AgCa2In5 [#63]
functional: r²SCAN
average volume of calcium atoms by Bader partitioning: 16.3 Å^3
average volume of silver atoms by Bader partitioning: 33.2 Å^3
average volume of indium atoms by Bader partitioning: 29.3 Å^3